Formula	Symmetry	Functional	K_0 [GPa]
Fe3Co5Pd2	P3m1	EAM (force field)	160